Simulation summary

According to r2SCAN ΔSCF on r2SCAN+rVV10 geometries, a C atom (bonded to H and 2 C; one of 3 alike) of intact adsorbed pyridine on silicon (100) surface in the 2×1 reconstruction with one fluorine atom bonded to each dimer atom (surface coverage 0.85 nm⁻²) (remark: not checked against measurements; at best metastable, as a reacted form is lower) has an initial-state part of the C 1s shift (relative to C bonded to H and 2 C in gaseous pyridine, a mean over 3 such atoms) of 2.54 eV.
At the r2SCAN ΔSCF on r2SCAN+rVV10 geometries level, a C atom (bonded to F and 2 C; one of 2 alike) of intact adsorbed hexafluorobutadiene on clean GaAs(110) surface (surface coverage 0.74 nm⁻²) (remark: not checked against measurements) shows an initial-state part of the C 1s shift (relative to C bonded to 2 C and F in gaseous C4F6) of -0.21 eV.
According to r2SCAN ΔSCF on r2SCAN+rVV10 geometries, a C atom (bonded to 2 O and C) of intact adsorbed acetic acid on pristine am-Al₂O₃ surface (surface coverage 0.90 nm⁻²) (remark: not checked against measurements; one small patch, and a learned potential made the glass; at best metastable, as a reacted form is lower) has an initial-state contribution to the C 1s core-level shift relative to C bonded to 2 O and C in gas-phase AcOH of 2.20 eV.
According to r2SCAN ΔSCF on r2SCAN+rVV10 geometries, a C atom (in C9H15Pt; bonded to 3 H and Pt; 4.4 Å above the adsorbate-free surface's top heavy atom; one of 2 alike) of the adsorbed product of the step Pt(MeCp)Me3 → C9H15Pt* + H* (Pt(MeCp)Me3 dissociates at a C-H bond of the ring's methyl) on Pt(111), with a quarter layer of O in fcc hollows (2×2) (coverage 0.94 per nm²) (remark: not checked against measurements; the program warned about the relaxation's electronic state; the product may have lower forms) has an initial-state part of the C 1s shift (relative to C bonded to 3 H and Pt in gaseous Pt(MeCp)Me3, after adding the adsorbate-free surface's work function) of 1.93 eV.